Simulation summary

Hf4 Mg1 O9 (C2/m, No. 12) was studied in r²SCAN, where its Λ at κ_cum/κ_L = 0.5 (r2SCAN phonon BTE, 300 K) equals 25.8 nm, its average lattice thermal conductivity κ_L at 300 K without isotope scattering (Boltzmann transport equation, r2SCAN) equals 6.29 W/(m K) and its relative weight of four-phonon processes in the scattering of heat-conducting phonons at 300 K (r2SCAN Boltzmann transport) equals 5.7 %.

Within r²SCAN, SrB4O7 (strontium tetraborate) (Pmn2_1, No. 31) is found to have a formation energy of -2.82 eV per atom. In experiments on SrB4O7 (Pmn21), the formation enthalpy is -3332.6 kJ/mol (orthorhombic, 298 K).

ordered Mg0.75Hg0.25Te (P-43m, No. 215) was studied in a fit to the RPA's screening (on r2SCAN's bands), where its range-separation parameter equals 1.09 Å⁻¹.

Within Boltzmann equation in r2SCAN, with Ga's mass set to 27, YGa3N4 (Cm) (temperature: 300, mass of: Ga, mass: 27.0) is found to have an average lattice thermal conductivity at 300 K (BTE, r2SCAN) with the atomic mass of one element changed of 27.28 W/(m K), a lattice thermal conductivity along the most conductive direction at 300 K (BTE, r2SCAN, atomic mass of one element changed) of 40.66 W/(m K), a lattice thermal conductivity along the least conductive direction at 300 K (BTE, r2SCAN, one element's atomic mass modified) of 18.53 W/(m K), a lattice thermal conductivity anisotropy κ_max/κ_min at 300 K with one element's mass changed (BTE, r2SCAN) of 2.19, a κ_lat (avg., isotopically pure, 300 K, r2SCAN-BTE, mass of one element modified) of 27.54 W/(m K) and an average phonon linewidth-to-frequency ratio at 300 K from the r2SCAN Boltzmann transport equation with the mass of one element modified of 0.60 %.